{"compound": "methylated amorphous SiO2 (a model of SiOCH), with 2.8 Si-CH3 and 1.4 OH per nm²", "system": "(benzene)(1,3-cyclohexadiene)ruthenium adsorbed on a full inhibitor layer of bis(dimethylamino)dimethylsilane (bound by SiMe2(NMe2)2 + H* → SiC4H12N* + C2H7N; 0.7 per nm²), 1.45 nm² cell, gas at 10 Pa", "method": "transition-state theory on HSE06-D3(BJ)//r²SCAN+rVV10", "remark": "not checked against measurements; one patch of a glass that a learned potential made; the slab may have a lower form; with estimated vibrations", "common logarithm of the fraction of sites occupied by the intact molecule at equilibrium at 250 °C, disregarding reactions": -7.5}